zinc-blende tin carbide (110) surface in #216, H-terminated 8.9 Å slab / WC / ionisation energy 4.45 eV
ZnI2 (zinc iodide), substitutional Br on the I site in a sheet, 1/24 substitution / DFT-HSE06 / ionisation energy 6.77 eV
PtSSe in P21/m, sheet, 2 layers / optB88-vdW / ionisation energy 5.54 eV
B3 zinc oxide (110) surface, 8.2 Å thin film / PBE0@PBE / ionisation energy 7.87 eV [experimental value: ZnO (P63mc): ionisation energy 8 eV (approximate)]
BiSbSeTe2 in #160, free-standing 2D crystal, 2 monolayers / DFT (LDA) (remark: doubtful) / ionisation energy 5.14 eV
Cu2WS4 (copper tungsten sulfide) in #111, free-standing 2D crystal, 1-layer / r2SCAN+D3(BJ) / ionisation energy 5.86 eV
Na2CdSnTe4 in I-42m, (100) surface, 4.1 Å film / DFT-PBEsol / ionisation energy 5.50 eV
SbPO4 (antimony phosphate) in #11, (010) slab, 14.6 Å thin film / PBE+D3 / ionisation energy 6.78 eV
Cd2SSe in R3m, (11-20) surface, 6.3 Å film / DFT-PBEsol / ionisation energy 5.75 eV
MoSeTe in #156, free-standing 2D crystal, 2 monolayers / DFT (LDA) / ionisation energy 4.46 eV
In2AlP3 (010) surface in #44, 12.2 Å thin film / DFT-PBEsol / ionisation energy 5.29 eV
Pb2SSe in P4/mmm, (110) surface, 9.0 Å film / HSEsol / ionisation energy 4.68 eV
InAl2P2As (100) surface in #44, 4.0 Å thin film / DFT-PBE / ionisation energy 5.85 eV
4H-lead iodide, free-standing 2D crystal, 2 monolayers / r2SCAN+D3(BJ) / ionisation energy 6.59 eV
zinc-blende SiGe in F-43m, (110) surface, 5.9 Å film, hydrogen-capped / PBE0@PBE / ionisation energy 5.41 eV
Ga2AlNP2 (11-20) surface in #156, 7.3 Å thin film / PBE+D3(BJ) / ionisation energy 5.54 eV
hexagonal diamond Sn in P63/mmc, (0001) surface, 7.6 Å film, hydrogen-capped / r2SCAN+SOC / ionisation energy 4.50 eV
cubic boron arsenide (110) surface in #216, 6.8 Å thin film / LAK / ionisation energy 5.53 eV
CuPt-type InGaAs2 (11-20) surface, 6.2 Å thin film / RPBE / ionisation energy 4.75 eV
Sn3SeTe2 (10-10) surface in #164, 7.6 Å thin film / DFT-r2SCAN / ionisation energy 4.98 eV
Al2NP (11-20) surface in #160, 10.3 Å thin film / DFT-PBE / ionisation energy 4.99 eV
CaSnF2I2 in #99, free-standing 2D crystal, 2 monolayers / HSE06@PBE (remark: doubtful) / ionisation energy 6.00 eV
B1 aluminum nitride (110) surface, 7.2 Å thin film / DFT-PBE / ionisation energy 4.52 eV [experimental value: AlN (P63mc): ionisation energy 9.5 eV (air-exposed epitaxial film, unchanged after sputter and anneal, synchrotron ARUPS)]
CuP2 (copper diphosphide) in #14, (001) slab, 13.7 Å thin film / DFT-PBEsol / ionisation energy 5.29 eV